Simulation summary

Zn3BeTe4 (I-42m), (001) surface, ending in half a plane of Zn over 2 Te, from the bulk band edges by HSE => electron affinity 2.56 eV